First-principles data

Formula & System & Functional & Remark & C_Q (e²qQ/h) of ¹⁷O [MHz] & η$_{Q}$ \\
\hline
InGaZnO$_{4}$ in a low-density amorphous state at 5.24 g/cm³ & O atom (bonded to 2 In and 2 Ga; to 1 In and 2 Ga without the defect; 2.41 Å from the defect) at interstitial H (charge -1; as H on metal; nearest metals Ga at 1.6 Å, Ga at 1.8 Å, Ga at 2.6 Å, Zn at 2.7 Å and Zn at 3.4 Å) & r2SCAN & such values missed their lab check; a learned potential made the glass; usually not the lowest form at this charge & -1.88 & 0.63 \\